Calculations on Mo₆Ti (R-3m) with r²SCAN yield a color coordinate L* of 82, an a* value of 0.00, a b* (CIELAB color) of 2 and a chroma C* of 2.